Calculated properties

DFT (PBEsol) predicts that La2PdZnO6 in R-3 has a formation energy of -2.25 eV atom⁻¹.
DFT-LDA gives Ba2SrSi6 in R-3, No. 148 a longitudinal sound velocity v_l (polycrystalline) of 5.289 km s⁻¹, a S-wave velocity of the polycrystalline material of 3.153 km s⁻¹ and an elastic Debye temperature θ_D of 362.7 K.
DFT (PBEsol) gives TaNbRh4Al6 in I4/mmm, No. 139 a DOS within ~0.4 eV of E_F of 0.369 states/eV per atom.
DFT (r2SCAN) predicts that MgCuP in F-43m, No. 216 has a lowest ω_opt(Γ) (< 0 if imaginary) of 120.7 cm⁻¹.